Bi4P2Te5Se (P3m1), +2% biaxial strain in the (10-10) plane; DFT-PBEsol; strain energy 5.358 meV per atom; average in-plane stress (σ_xx + σ_yy)/2 (tensile > 0) 1.403 GPa